Calculated properties

crystal	symmetry	system	theory	remark	result	lab value
CrBC	Pnma, No. 62	no spin	DFT (r2SCAN)	-	ΔH_f 0.1 eV/atom	-
lead carbide (Pb7C2)	P21/m, No. 11	-	DFT (r2SCAN)	-	ΔH_f 0.1 eV/atom	-
manganese tantalum niobium sulfide (MnTa19Nb4S16)	Pm, No. 6	-	DFT (LDA)	-	calculated density 10.54 g/cc; energy above the lowest-energy combination of other phases 67 meV atom⁻¹; density of states at the Fermi level 0.31 per eV per atom	-
zinc scandium sulfide (ZnSc2S4)	Imma, No. 74	-	DFT (r2SCAN)	-	shear modulus G 37 GPa; Young's modulus 92 GPa	-
strontium iridium oxide (SrIr2O5)	P4bm, No. 100	-	DFT (r2SCAN)	-	ΔH_f -1.3 eV/atom	-
Ge2N	P21/c, No. 14	-	DFT (r2SCAN)	-	calculated density 4.45 g/cc; energy above the lowest-energy combination of other phases 238 meV atom⁻¹; energy of cohesion 4.04 eV/atom	-
zinc indium chromium sulfide (Zn2InCrS5)	Cmc21, No. 36	-	a learned potential, on a structure that the potential relaxed and DFT didn't	-	volume of the MLFF-optimized structure without DFT optimization 19.59 Å³/atom; ΔE_f with both energy and relaxation from an ML potential instead of DFT -0.767 eV/atom; energy relative to competing phases from a machine-learning potential, on a geometry optimized with the potential but not with DFT 165 meV atom⁻¹	-
CuSbTeSe	P3m1, No. 156	-	hybrid DFT (HSE06)	-	calculated E_g (direct) 1.16 eV	-
V2SiO6	P21/c	-	r²SCAN+U	the magnetic order is undecided	largest atomic magnetic moment 1.53 μB; magnetic polarization J 0.22 T; magnetic energy difference ΔE = E_other − E_FM (lowest-energy other order) 0.0 meV per magnetic atom	-
hafnium chromium arsenide (HfCrAs)	P-62m, No. 189	-	DFT (r2SCAN)	-	shear modulus G 69 GPa; Young's modulus 175 GPa	-
chalcopyrite zinc germanium arsenide	-	(1 1 0) facet	r²SCAN+rVV10	-	E_surf 0.8 J/m^2	-
Li6Nb4Mn5H30	I-4	-	DFT (r2SCAN)	-	net magnetic moment μ 0.0 μB/atom	-
magnesium titanium oxide (Mg3Ti3O8)	C2/m, No. 12	-	r²SCAN+U	-	stabilization energy of the best altermagnetic state over the best non-altermagnetic state -11.4 meV per magnetic atom	-
Pr2Cd3Sb4	Cmcm	-	r²SCAN+rVV10	-	volume 27 Å³/atom	-
dicalcium hexaborate	P4bm, No. 100	-	hybrid DFT (HSE06)	-	calculated E_g (direct) 8.73 eV	-
strontium nickel hydride (Sr3Ni2H9)	P-3m1, No. 164	-	DFT (r2SCAN)	-	net magnetic moment μ 0.0 μB/atom	-
zirconium manganese telluride (Zr6MnTe2)	P-62m, No. 189	-	DFT (r2SCAN)	-	volume 22 Å³/atom	-
zinc zirconium sulfide (Zn2ZrS4)	R-3m, No. 166	-	r²SCAN+rVV10	-	volume 22 Å³/atom	-
intermetallic TiV2Co9	P-3m1, No. 164	-	DFT (r2SCAN)	-	ΔH_f -0.1 eV/atom	-
In3Pd2Co4Zr2Li	Immm, No. 71	-	DFT (r2SCAN)	-	ΔH_f -0.3 eV/atom	-
platinum indium arsenide (Pt3InAs5)	P21/c, No. 14	-	r²SCAN+rVV10	-	calculated density 10.59 g/cc; energy above the lowest-energy combination of other phases 93 meV atom⁻¹; energy of cohesion 4.54 eV/atom; density of states at the Fermi level 0.10 per eV per atom	-
ZnTa2N4	P63mc	-	DFT (r2SCAN)	-	net magnetic moment μ 0.0 μB/atom	-
AgYOTe	P4/nmm, No. 129	-	DFT (r2SCAN)	-	shear modulus G 37 GPa; Young's modulus 97 GPa	-
Sn3SiO5	P21, No. 4	-	r²SCAN+rVV10	-	calculated band-gap energy 2.2 eV	-
magnesium fluorosulfate	P-3, No. 147	(0001) facet	r²SCAN+rVV10	-	E_surf 0.1 J/m^2	-
LiBe2AlO4	R-3m	-	r²SCANh	-	ΔH_f -3.0 eV/atom	-
GaSiBO5	P1	-	DFT (r2SCAN)	-	ΔH_f -2.5 eV/atom	-
intermetallic Ag2IrGa	P4mm, No. 99	-	PET-MAD, harmonic, on a structure that the potential relaxed and DFT didn't	-	lowest Γ-point optical phonon frequency from a machine-learned potential (negative if imaginary) 40 cm-1; highest Γ-point phonon frequency without LO-TO splitting (machine-learning potential) 235 cm-1; phonon ω_min over cell-doubling q (ML potential, < 0 if imaginary) 19 cm-1; MLIP minimum phonon frequency ω_min (negative if imaginary, otherwise 0) 0 cm-1; maximum phonon frequency (machine-learning potential) 252 cm-1; first moment of the normalised phonon DOS from a machine-learned potential 122 cm-1	-
vanadium(III) oxide	P-1, No. 2	-	r²SCAN+U	-	calculated density 4.79 g/cc; energy above the lowest-energy combination of other phases 29 meV atom⁻¹	V2O3 (rhombohedral, R-3c): density 4.843 g/cm³ (298 K)
CrDyGeO5	C2/c, No. 15	-	DFT (r2SCAN)	-	ΔH_f -2.7 eV/atom	-
BeH(BH4)	I212121	-	DFT (r2SCAN)	-	net magnetic moment μ 0.0 μB/atom	-
PbZr2O2	I4/mmm	-	DFT (r2SCAN)	-	shear modulus G 40.5 GPa	-